{"formula": "TaIrNiZn (100) surface", "sg": "I-4m2, No. 119", "case": "5.8-Å-thick slab", "xc": "HSE06", "average DOS within approximately ±0.2 eV of the Fermi level [states/eV per atom]": 0.519}
{"formula": "BaSr₂In₃", "sg": "P4/mmm, No. 123", "xc": "HSE06", "average DOS within approximately ±0.2 eV of the Fermi level [states/eV per atom]": 0.549}
{"formula": "ZnAl₃", "sg": "C2/m, No. 12", "xc": "r²SCAN", "average DOS within approximately ±0.2 eV of the Fermi level [states/eV per atom]": 0.338, "⟨vF⟩ [10⁵ m/s]": 11.57, "polycrystalline shear modulus in the Voigt-Reuss-Hill approximation [GPa]": 37.87, "E_Hill [GPa]": 99.79, "Poisson's ratio (Hill)": 0.318, "aggregate compressional wave velocity VP [km s⁻¹]": 6.034}
{"formula": "Hf4Zr3Ti", "sg": "Pmn21", "case": "(010) surface, 12.6 Å film", "xc": "MVS", "remark": "doubtful", "average DOS within approximately ±0.2 eV of the Fermi level [states/eV per atom]": 0.538}
{"formula": "MgSc2Pd3", "sg": "P4/mmm", "case": "(101) surface, 9.3 Å film", "xc": "r²SCAN+rVV10", "average DOS within approximately ±0.2 eV of the Fermi level [states/eV per atom]": 0.513}
{"formula": "V₄Pd (010) surface", "sg": "Fmmm, No. 69", "case": "4.2-Å-thick slab", "xc": "vdW-DF", "average DOS within approximately ±0.2 eV of the Fermi level [states/eV per atom]": 1.153}
{"formula": "Zr₄NS", "case": "(110)-oriented film, film thickness ca. 8 Å, Miller indices {100} in the underlying tetragonal lattice, O substitution at the outermost S positions", "xc": "PBEsol", "average DOS within approximately ±0.2 eV of the Fermi level [states/eV per atom]": 0.889}
{"formula": "MgYTl (10-10) surface", "sg": "P-62m, No. 189", "case": "6.5-Å-thick slab", "xc": "vdW-DF-C09", "average DOS within approximately ±0.2 eV of the Fermi level [states/eV per atom]": 1.094}
{"formula": "Ru₂O₅ (100) surface", "sg": "C2/m, No. 12", "case": "7.7-Å-thick slab", "xc": "PBEsol", "average DOS within approximately ±0.2 eV of the Fermi level [states/eV per atom]": 0.595}
{"formula": "Sr₂NiCu (10-10) surface", "sg": "P6₃/mmc, No. 194", "case": "3.6-Å-thick slab", "xc": "HSEsol", "average DOS within approximately ±0.2 eV of the Fermi level [states/eV per atom]": 0.505}
{"formula": "ZrTiPdIn (110) surface", "sg": "P4mm, No. 99", "case": "10.6-Å-thick slab", "xc": "r²SCAN+SOC", "average DOS within approximately ±0.2 eV of the Fermi level [states/eV per atom]": 0.883}
{"formula": "TiMo₂Ga₂ (100) surface", "sg": "P4/mbm, No. 127", "case": "10.0-Å-thick slab", "xc": "LDA", "average DOS within approximately ±0.2 eV of the Fermi level [states/eV per atom]": 0.786}
{"formula": "Hf2WTiC4", "sg": "R3m", "case": "(11-20) surface, 7.9 Å film", "xc": "r²SCAN+SOC", "average DOS within approximately ±0.2 eV of the Fermi level [states/eV per atom]": 0.286}
{"formula": "ordered Mg₀.₈Zn₀.₂Ag", "case": "(110)-oriented film, roughly 9 Å in thickness, outermost Mg sites occupied by In", "xc": "HSE12s", "remark": "doubtful", "average DOS within approximately ±0.2 eV of the Fermi level [states/eV per atom]": 0.303}
{"formula": "LaPtAlSi₂ (100) surface", "sg": "I4mm, No. 107", "case": "8.7-Å-thick slab", "xc": "PBEsol", "average DOS within approximately ±0.2 eV of the Fermi level [states/eV per atom]": 0.409}
{"formula": "Ag₃CuAl₂", "case": "(110)-oriented film, ~9 Å thick, indexed on the ordered crystal's axes", "xc": "r²SCAN", "remark": "doubtful", "average DOS within approximately ±0.2 eV of the Fermi level [states/eV per atom]": 0.270}
{"formula": "ordered Ta₂W₀.₅Mo₀.₅", "sg": "P4/mmm, No. 123", "xc": "HSE12s+SOC", "average DOS within approximately ±0.2 eV of the Fermi level [states/eV per atom]": 0.779}
{"formula": "MnAuZn₂ (100) surface", "sg": "I-4m2, No. 119", "case": "4.0-Å-thick slab", "xc": "HSE12s", "average DOS within approximately ±0.2 eV of the Fermi level [states/eV per atom]": 0.329, "largest local spin magnetic moment μ_spin [μ_B]": 4.685}
{"formula": "NbNiGe", "sg": "Pnma", "case": "(100) surface, 9.4 Å film", "xc": "r²SCAN+rVV10", "average DOS within approximately ±0.2 eV of the Fermi level [states/eV per atom]": 0.872}
{"formula": "Hf₂Ta₃ (001) surface", "sg": "C2/m, No. 12", "case": "8.7-Å-thick slab", "xc": "PBEsol", "average DOS within approximately ±0.2 eV of the Fermi level [states/eV per atom]": 1.191}
{"formula": "ErPdAsP", "sg": "P4/nmm, No. 129", "xc": "r²SCAN", "average DOS within approximately ±0.2 eV of the Fermi level [states/eV per atom]": 0.871, "spin polarization around the Fermi energy [%]": -17.91, "largest local spin magnetic moment μ_spin [μ_B]": 2.842}
{"formula": "CoAl₆Ge₂ (10-10) surface", "sg": "P-62m, No. 189", "case": "17.2-Å-thick slab", "xc": "r²SCAN+rVV10", "average DOS within approximately ±0.2 eV of the Fermi level [states/eV per atom]": 0.264}
{"formula": "TiNb₂Ga₄ (101) surface", "sg": "I4/mmm, No. 139", "case": "8.4-Å-thick slab", "xc": "HSE06", "average DOS within approximately ±0.2 eV of the Fermi level [states/eV per atom]": 0.454}
{"formula": "Y₃NiIn₂Ga₃", "sg": "P-62m, No. 189", "xc": "BEEF-vdW", "average DOS within approximately ±0.2 eV of the Fermi level [states/eV per atom]": 0.439}
{"formula": "AuAgIn (110) surface", "sg": "I4mm, No. 107", "case": "9.0-Å-thick slab", "xc": "OFR2", "remark": "doubtful", "average DOS within approximately ±0.2 eV of the Fermi level [states/eV per atom]": 0.286}
{"formula": "Rh₂Sn (110) surface", "sg": "Pnma, No. 62", "case": "5.0-Å-thick slab", "xc": "HSE12", "average DOS within approximately ±0.2 eV of the Fermi level [states/eV per atom]": 0.588}
{"formula": "VIr₈", "case": "(110)-oriented film, t_film ≈ 11 Å, surface ∥ parent {100}_cubic", "xc": "SOGGA", "average DOS within approximately ±0.2 eV of the Fermi level [states/eV per atom]": 1.097}
{"formula": "SrCuZn₂Ga", "sg": "Imm2, No. 44", "xc": "r²SCAN+D3(BJ)-ATM", "average DOS within approximately ±0.2 eV of the Fermi level [states/eV per atom]": 0.468}
{"formula": "Ru₂Si", "case": "(010)-oriented film, roughly 8 Å in thickness, outermost Ru sites occupied by Pd", "xc": "r²SCAN", "average DOS within approximately ±0.2 eV of the Fermi level [states/eV per atom]": 0.529}
{"formula": "Ir₆CoGa₅ (001) surface", "sg": "Immm, No. 71", "case": "6.4-Å-thick slab", "xc": "r²SCAN", "remark": "doubtful", "average DOS within approximately ±0.2 eV of the Fermi level [states/eV per atom]": 0.605, "largest local spin magnetic moment μ_spin [μ_B]": 2.146}
{"formula": "Co₂AgSn₄", "sg": "R-3m, No. 166", "xc": "PBEsol", "average DOS within approximately ±0.2 eV of the Fermi level [states/eV per atom]": 0.533, "polycrystalline shear modulus in the Voigt-Reuss-Hill approximation [GPa]": 44.99, "E_Hill [GPa]": 117.9, "elastic tensor component C11 [GPa]": 155.6, "elastic tensor component C12 [GPa]": 80.74, "elastic tensor component C13 [GPa]": 71.06}
{"formula": "SrPt₂In₃ (110) surface", "sg": "Cmcm, No. 63", "case": "6.7-Å-thick slab", "xc": "r²SCAN", "remark": "doubtful", "average DOS within approximately ±0.2 eV of the Fermi level [states/eV per atom]": 0.466}